At the r2SCAN+D3(BJ)-ATM level, Si₂CN₄ (No. 41) (+0.75% shear deformation between [001] and [100]) shows a strain energy per atom of 0.205 meV per atom and a stress in shear of 0.669 GPa. At the GAM level, In₃Ga₃P₄Sb₂ (No. 156) (+4.5% shear deformation between [112̄0] and [11̄00]) shows a strain energy per atom of 5.732 meV per atom and a stress in shear of 1.375 GPa. At the LDA level, In₂Al₃PAs₄ (No. 119) (+2.4% shear deformation between [001] and [100]) shows a strain energy per atom of 2.019 meV per atom and a stress in shear of 1.133 GPa. At the r2SCAN+rVV10 level, Hg₃Zn₅S₅Se₃ (No. 156) (under biaxial strain of +1.2% in the (0001) plane) shows a strain energy per atom of 2.192 meV per atom and an average in-plane stress (tensile positive) of 1.274 GPa. According to HSE06, Si₃CGe₂ (No. 119) (under uniaxial strain of -3.6% in the [110] direction) has a strain energy per atom of 10.40 meV per atom and an applied uniaxial stress (σ > 0 for tension) of -5.277 GPa. At the rVV10 level, ZrS2 (R-3m) (-1% biaxial strain in the (0001) plane) shows a strain energy per atom of 2.263 meV per atom and an average in-plane stress (tensile positive) of -1.580 GPa. According to PBEsol, pyrite-type GeN2 (Pa-3) (+0.5% biaxial strain in the (001) plane) has a strain energy per atom of 0.769 meV per atom and an average in-plane stress (tensile positive) of 2.843 GPa. At the CHGNet 0.3.0 (machine-learned potential) level, SnNb2O6 (C2/c) (-3% biaxial strain in the (001) plane) shows a strain energy per atom of 9.665 meV per atom and an average in-plane stress (tensile positive) of -3.850 GPa. At the PET-MAD-S 1.6 (machine-learned potential) level, SrMgAl₄ (No. 191) (uniaxial [112̄0] strain of +2%, laterally clamped) shows a strain energy per atom of 2.465 meV per atom and an applied uniaxial stress (σ > 0 for tension) of 1.733 GPa. At the r2SCAN+SOC level, ZnAl₂SeTe₃ (No. 1) (under uniaxial strain of -0.75% in the [001] direction) shows a strain energy per atom of 0.303 meV per atom and an applied uniaxial stress (σ > 0 for tension) of -0.441 GPa. At the BLYP level, Pd₂In₃ (No. 164) (uniaxial [0001] strain of +2.4%, laterally clamped) (remark: doubtful) shows a strain energy per atom of 4.104 meV per atom. At the optB88-vdW level, Ag₂CdGeSeTe₃ (No. 8) (under uniaxial strain of +2% in the [100] direction) shows a strain energy per atom of 1.237 meV per atom and an applied uniaxial stress (σ > 0 for tension) of 0.630 GPa. According to SevenNet-0 (machine-learned potential), CaIn2PbBr6 (R3) (-1.5% uniaxial strain along [0001]) has a strain energy per atom of 0.285 meV per atom and an applied uniaxial stress (σ > 0 for tension) of -0.165 GPa. At the PBEsol level, Al4CO4 (Cmc21) (-2% uniaxial strain along [010]) shows a strain energy per atom of 1.848 meV per atom and an applied uniaxial stress (σ > 0 for tension) of -2.353 GPa. According to PBEsol, TiSi₂C₃ (No. 119) (under uniaxial strain of +1.5% in the [001] direction) has a strain energy per atom of 1.861 meV per atom and an applied uniaxial stress (σ > 0 for tension) of 3.752 GPa. At the r2SCAN+D3(BJ) level, YHBr₂ (No. 194) (under biaxial strain of +1.2% in the (0001) plane) shows a strain energy per atom of 2.384 meV per atom and an average in-plane stress (tensile positive) of 1.408 GPa. According to SCAN, alpha-NaFeO2-type SrHfN2 (R-3m) (+2% biaxial strain in the (0001) plane, other dimensions held) has a strain energy per atom of 14.08 meV per atom and an average in-plane stress (tensile positive) of 8.008 GPa. According to r2SCAN, KNa₂Au₃SbP (No. 160) (biaxially strained by +1.6% in the (0001) plane, cell otherwise fixed) has a strain energy per atom of 2.617 meV per atom and an average in-plane stress (tensile positive) of 0.995 GPa. According to r2SCAN, ScGaAlN₃ (No. 156) (under biaxial strain of -1.5% in the (0001) plane) has a strain energy per atom of 8.628 meV per atom and an average in-plane stress (tensile positive) of -9.486 GPa. At the r2SCAN level, BaSr₃SbBr₅ (No. 44) (biaxially strained by -2.4% in the (010) plane, cell otherwise fixed) shows a strain energy per atom of 8.909 meV per atom and an average in-plane stress (tensile positive) of -1.672 GPa. According to PBEsol, gallium arsenide (No. 136) (under biaxial strain of +3.6% in the (001) plane) has a strain energy per atom of 22.94 meV per atom and an average in-plane stress (tensile positive) of 3.963 GPa. At the GFN1-xTB (tight binding) level, InAl₂P₃ (No. 119) (biaxially strained by +2% in the (001) plane, cell otherwise fixed) shows a strain energy per atom of 8.533 meV per atom and an average in-plane stress (tensile positive) of 2.823 GPa. At the PBEsol level, InAl₃Ga₂N₆ (No. 8) (under biaxial strain of -1.5% in the (001) plane) shows a strain energy per atom of 6.708 meV per atom and an average in-plane stress (tensile positive) of -6.385 GPa. According to PBEsol, NaZnSeH (R-3m) (-0.75% biaxial strain in the (11-20) plane) has a strain energy per atom of 0.420 meV per atom and an average in-plane stress (tensile positive) of -0.503 GPa. According to r2SCAN+D3(BJ)-ATM, Sc₂AlF₉ (No. 164) (biaxially strained by -2.4% in the (0001) plane, cell otherwise fixed) has a strain energy per atom of 13.07 meV per atom and an average in-plane stress (tensile positive) of -6.282 GPa. According to r2SCAN+D3(BJ), sulfur trioxide (No. 14) (biaxially strained by +2.25% in the (001) plane, cell otherwise fixed) has a strain energy per atom of 2.022 meV per atom and an average in-plane stress (tensile positive) of 1.053 GPa. At the CHGNet 0.3.0 (machine-learned potential) level, B20 PtAl (P213) (+0.8% biaxial strain in the (111) plane) shows a strain energy per atom of 0.700 meV per atom and an average in-plane stress (tensile positive) of 0.995 GPa. At the PBEsol level, β-TaNO (P21/c) (+1.6% biaxial strain in the (010) plane) shows a strain energy per atom of 8.456 meV per atom and an average in-plane stress (tensile positive) of 7.910 GPa. At the SevenNet-0 (machine-learned potential) level, chalcopyrite magnesium germanium phosphide (biaxially strained by +2% in the (100) plane, cell otherwise fixed) shows a strain energy per atom of 6.990 meV per atom and an average in-plane stress (tensile positive) of 2.369 GPa. At the MACE-MPA-0 (machine-learned potential) level, LiSc₂NbO₆ (No. 146) (biaxially strained by +4.5% in the (0001) plane, cell otherwise fixed) shows a strain energy per atom of 42.49 meV per atom and an average in-plane stress (tensile positive) of 11.59 GPa. At the LDA level, Cd₄SSeTe₂ (No. 160) (under biaxial strain of +1% in the (0001) plane) shows a strain energy per atom of 1.534 meV per atom and an average in-plane stress (tensile positive) of 0.831 GPa. According to SG4, Ga4P2AsSb (P3m1) (+1% uniaxial strain along [1-100]) has a strain energy per atom of 0.418 meV per atom and an applied uniaxial stress (σ > 0 for tension) of 0.879 GPa.